First-principles data

Zn3Ti4N7 in R3 by r2SCAN => volumetric mass density 4.80 g/cm3, signed distance to the hull of all other phases (positive above) 104 meV atom⁻¹, E_coh per atom 5.14 eV atom⁻¹, N(EF) 0.38 per eV per atom
Cl1 Hf1 K2 Te2 in No. 164 by r2SCAN+rVV10 => volumetric mass density 5.02 g/cm3, signed distance to the hull of all other phases (positive above) 34 meV atom⁻¹, E_coh per atom 3.93 eV atom⁻¹, N(EF) 0.35 per eV per atom
HgCN2 in P21/c by r2SCAN+D4 => volumetric mass density 6.53 g/cm3, signed distance to the hull of all other phases (positive above) 434 meV atom⁻¹
As2 Se1 Te2 in No. 14 by r2SCAN+rVV10 => volumetric mass density 5.50 g/cm3, signed distance to the hull of all other phases (positive above) 31 meV atom⁻¹, E_coh per atom 2.79 eV atom⁻¹
N2 S1 Y3 in No. 164 by PBEsol => volumetric mass density 5.58 g/cm3, signed distance to the hull of all other phases (positive above) -4 meV atom⁻¹, N(EF) 0.17 per eV per atom
Al1 I1 Te1 in No. 62 by r2SCAN+rVV10 => volumetric mass density 4.24 g/cm3, signed distance to the hull of all other phases (positive above) 21 meV atom⁻¹, E_coh per atom 3.19 eV atom⁻¹
Ge1 S3 Zn1 in No. 8 by r2SCAN+D4 => volumetric mass density 3.67 g/cm3, signed distance to the hull of all other phases (positive above) 71 meV atom⁻¹
Ca1 H6 Ni2 Sr1 in No. 123 by r2SCAN => volumetric mass density 4.56 g/cm3, signed distance to the hull of all other phases (positive above) 18 meV atom⁻¹, E_coh per atom 3.20 eV atom⁻¹, N(EF) 0.17 per eV per atom
ScMg7N2 in P-3m1 by r2SCAN => volumetric mass density 2.23 g/cm3, signed distance to the hull of all other phases (positive above) 45 meV atom⁻¹, E_coh per atom 3.18 eV atom⁻¹, N(EF) 0.19 per eV per atom
monoclinic ZnAs2 by r2SCAN => volumetric mass density 5.12 g/cm3, signed distance to the hull of all other phases (positive above) -91 meV atom⁻¹, E_coh per atom 2.63 eV atom⁻¹ [measured: density = 4.94 g/cm³ (monoclinic)]
Cd4 S1 Se3 in No. 31 by r2SCAN => volumetric mass density 5.34 g/cm3, signed distance to the hull of all other phases (positive above) 2 meV atom⁻¹, E_coh per atom 2.63 eV atom⁻¹
ZnGeO3 ilmenite by r2SCAN => volumetric mass density 6.26 g/cm3, E_coh per atom 4.53 eV atom⁻¹